| Formula | System | Theory | Remark | log10(s_r) at 300 °C, with s_r the reactive sticking coefficient without blocking by the layer |
|---|---|---|---|---|
| reaction Ru(C6H6)(chd)* → Ru(cyclo[CH2CHCHCHCHCH])(C6H6)* + H* on Ru(0001) precovered with 7.5 O per nm² | 1.59 nm² cell, chd: 1,3-cyclohexadiene | harmonic transition-state theory on rev-vdW-DF2 | this method missed its lab check on clean surfaces' barriers; any barrier to entering the layer is left out; may be too fast, as any rise to the separated fragments isn't counted | -2.6 |
| the reaction Cu(hfac)(vtms)* → Cu(vtms)* + hfac* on Al-terminated θ-CuAl2(001) precovered with 5.5 CH3 per nm² | 1.83 nm² cell, hfac: hexafluoroacetylacetonate, vtms: vinyltrimethylsilane, SiC5H12 | harmonic transition-state theory on r²SCAN+rVV10//rev-vdW-DF2 | the same calculation in rev-vdW-DF2 missed its lab check on clean surfaces' barriers; the surface itself rearranges; the layer rearranges into a higher form than its reference, and a lower one may exist; may be too fast, as any rise to the separated fragments isn't counted | 0.0 |
| C₂H₂* → CHC* + H* on Rh(111) precovered with 4.0 CH₃C/nm² | simulation cell of 1.01 nm² in the surface plane | harmonic transition-state theory on rev-vdW-DF2 | this method missed its lab check on clean surfaces' barriers; any barrier to entering the layer is left out | 0.0 |
| MoO₂Cl₂* → MoO₂Cl* + Cl* on Mo(110) precovered with 10.7 O/nm² | simulation cell of 1.12 nm² in the surface plane | harmonic transition-state theory on rev-vdW-DF2 | this method missed its lab check on clean surfaces' barriers; the layer has a lower arrangement that the search missed; the barrier may be far too high, as the path may not begin at the reactant's lowest pose; the layer rearranges into a higher form than its reference, and a lower one may exist; no saddle was found on the path; may be too fast, as any rise to the separated fragments isn't counted | 0.0 |
| reaction Ir(EtCp)(chd)* → Ir(cyclo[C(CHCH3)CHCHCHCH])(chd)* + H* on Ir(111) precovered with 5.0 O per nm² | 1.61 nm² cell, chd: 1,3-cyclohexadiene | harmonic transition-state theory on optB88-vdW//rev-vdW-DF2 | the same calculation in rev-vdW-DF2 missed its lab check on clean surfaces' barriers; any barrier to entering the layer is left out; may be too fast, as any rise to the separated fragments isn't counted | 0.0 |
| the reaction Mo(N(CH3)2)4* → Mo(N(CH3)2)3* + N(CH3)2* on Si-terminated tetragonal MoSi2(112) precovered with 6.1 Cl per nm² | 1.65 nm² cell | harmonic transition-state theory on RPBE//rev-vdW-DF2 | the surface itself rearranges; the layer rearranges into a higher form than its reference, and a lower one may exist; the search may have missed a lower arrangement of the layer; may include a further rebuilding of the surface; any barrier to entering the layer is left out; may be too fast, as any rise to the separated fragments isn't counted | -55.2 |